DFT results

* tetragonal HfNiAu [I4mm], (110) slab, no spin: r²SCAN workfunction 4.45 eV
* MnP-type PtSi, (011) slab: r2SCAN+rVV10 workfunction 5.03 eV; vs observed: PtSi (Pnma): work function 5.4 eV (approximate mid-value of reported values)
* Tm3ZnN [Pnma], (001) surface: r²SCAN workfunction 2.61 eV
* monoclinic RbAu2Sb2 [C2/m], (20-1) slab: r2SCAN+rVV10 workfunction 2.72 eV
* ZrTiPd [Amm2], (010) surface: r²SCAN workfunction 3.87 eV
* tetragonal NdCoGaH [P4/nmm], (103) slab: r²SCAN workfunction 3.70 eV
* Nd2Ga2Sb [R-3m], (10-17) surface: r²SCAN workfunction 3.78 eV
* hexagonal GdNi2Zn3 [P6/mmm], (11-20) slab: r²SCAN workfunction 3.87 eV
* orthorhombic HfPtZn2 [Cmcm], (041) slab: r²SCAN workfunction 4.16 eV
* orthorhombic ScZr2Co [Pnma], (121) slab, no spin: r²SCAN workfunction 3.25 eV
* Nb2CP MAX phase, (10-10) slab: r²SCAN workfunction 4.34 eV
* tetragonal LaMn2Ge2 [I4/mmm], (103) slab: r²SCAN workfunction 3.64 eV
* cubic Nb6AuSb [Pm-3], (201) slab: r²SCAN workfunction 4.10 eV
* orthorhombic ZrPdAl2 [Cmcm], (131) slab: r²SCAN workfunction 4.38 eV
* marcasite-type RuAs2 [Pnnm], (101) surface: r²SCAN workfunction 4.85 eV
* La2GeS [I41/amd], (001) surface: r²SCAN workfunction 3.23 eV